First-principles data

wurtzite SiGe (P6_3mc), +1% [1-100] uniaxial strain | r2SCAN meta-GGA | volume 21.4 Å³ per atom
α-cobalt(II) sulfate, at p = 4.5 GPa | r2SCAN meta-GGA (remark: without LO-TO splitting) | ω_max(Γ) 1235 cm-1
NbTiMoN3 (Amm2) | DFT (PBEsol) | theoretical band gap 0.00 eV
manganese monoxide (MnO) (R-3m) | TPSS | maximum atom-resolved spin moment 4.316 μB [expt.: ordered moment = 4.7 μB (NaCl type, rhombohedrally distorted, for Mn)]
post-spinel NaMn2O4 | PBE+U | formation energy -1.99 eV atom⁻¹
cobalt (Co) (Fm-3m) | DFT (PBEsol) (remark: doubtful) | mass per unit volume 9.319 g/cm³ [expt.: density = 8.8 g/cm³ (fcc, 298 K)]
RbCr2O6 (Fd-3m) | DFT (PBE) (remark: doubtful: it includes the strain energy of another functional's geometry) | formation energy -1.79 eV atom⁻¹
HfZr3Se8 (Pmm2) | DFT (PBEsol) (remark: doubtful: the gap is so narrow that the bands may be inverted) | electron band mass 0.50 m0